| compound | space group | system | method | remark | result |
|---|---|---|---|---|---|
| BeMgO₄Zn₂ | I-42m | - | SevenNet-l3i5 (machine-learned potential) | - | energy of formation -2.03 eV/atom |
| delta-AuSn | P63/mmc | Ag substituting for Au, 4.17% Ag | r2SCAN | - | lattice constant a 4.348 Å; lattice constant c 5.602 Å; mean distance from the doped site to its 8 nearest neighbours 2.873 Å; change in volume per atom -0.310 % |
| PtRh₈ | I4/mmm | - | SevenNet-0 (machine-learned potential) | - | elastic constant C44 95.11 GPa; Poisson's ratio (Hill average) 0.387; longitudinal speed of sound in a polycrystal 5.181 km/s; transverse speed of sound in a polycrystal 2.227 km/s; elastic Debye temperature 307.9 K |
| Cu₃Nb₁₂Pb | Fm-3 | - | r2SCAN+SOC | doubtful: it includes the strain energy of another functional's geometry | energy of mixing from Nb3Cu and Nb3Pb in the Pm-3n structure 33.42 meV/atom |
| CoNbO₆Sr₂ | Fm-3m | chlorine incorporated on the oxygen sublattice (ClO), 1 in 24 | r2SCAN+rVV10 | - | calculated widest gap near the Fermi level 0.272 eV; calculated gap between filled and empty levels 0.000 eV |
| Al₂CuY | C2/m | neutral oxygen in an interstitial position (Oᵢ), 36-atom cell | r2SCAN | - | density of states within about 0.4 eV of the Fermi level 0.443 states/eV per atom |
| BaSrMnO4 | I4mm | Pb substituting for Sr, 1 in 4 | AM05 | - | net spin moment of the cell 0.000 μB; largest spin moment on one atom 2.551 μB |
| Sc3Co2Si4 | C2/m | - | MACE-MPA-0 (machine-learned potential) | - | energy of formation -0.80 eV/atom |
| (10-10)-oriented Co₅Ni surface | P-62m | 11.1 Å film | r2SCAN | - | work function 4.39 eV |
| AgC₂GaV₄ | P-6m2 | phosphorus incorporated on the carbon sublattice (P_C), 1 in 8 | PBEsol+DMFT | - | largest lasting moment of a d shell in the paramagnet 0.254 μB; largest instantaneous moment of a d shell 1.835 μB |
| (010)-oriented Br₃FeTl surface | Pnma | 5.7 Å film | HSE06 | - | electron affinity 3.76 eV |
| (100)-oriented AuLaN surface | P4/nmm | 7.3 Å film | r2SCAN | - | work function 2.98 eV |
| Hf₅N₆Ti | R32 | neutral hafnium vacancy (VHf) (site 2 of 2), 48-atom cell | r2SCAN | - | density of states within about 0.4 eV of the Fermi level 0.273 states/eV per atom |
| (010)-oriented FN₅Y₆ surface | C2/m | 15.5 Å film | HSE06 | doubtful: it includes the strain energy of another functional's geometry | surface energy 2.52 J/m2 |
| Mn3Si | Fm-3m | Sb substituting for Mn (next to 8 Mn), 1 in 24 | PBEsol | doubtful | lattice constant a 5.611 Å; mean distance from the doped site to its 8 nearest neighbours 2.482 Å; change in volume per atom 2.476 % |
| PbCd5S3Te3 | Cm | - | HISS | - | calculated widest gap near the Fermi level 2.064 eV; calculated gap between filled and empty levels 2.064 eV |
| ordered Rb₀.₅Li₀.₅Cl | Cmcm | sulfur incorporated on the chlorine sublattice (SCl) (4-fold site), 1 in 24 | SevenNet-0 (machine-learned potential) | - | substitution energy 2.86 eV |
| Cd₅STe₆Zn₂ | P1 | arsenic incorporated on the tellurium sublattice (AsTe) (site 6 of 6), 1 in 12 | LDA | - | calculated widest gap near the Fermi level 0.491 eV; calculated gap between filled and empty levels 0.000 eV |
| (110)-oriented Al₄CO₄ surface | Cmc2₁ | 9.6 Å film | WC | - | electron affinity 3.96 eV |
| Ge₅Si₇ | P2 | - | r2SCAN | - | lattice constant a 5.530 Å; lattice constant b 5.530 Å; lattice constant c 8.743 Å |
| 4Hb-TaS2 | P63/mmc | sheet, 1 layer | HSE06+D3(BJ) | - | calculated band gap 0.00 eV |
| Ba₂Li₃N₄Ta | C2/c | - | MACE-MPA-0 (machine-learned potential) | - | volume 15.7 Å³/atom |
| Nb₂Ta₂Ti | C2/m | - | PET-OMat-S (machine-learned potential) | - | bulk modulus 160 GPa |
| GaAl3P3As | Cm | - | LDA | - | calculated widest gap near the Fermi level 1.307 eV; calculated gap between filled and empty levels 1.307 eV |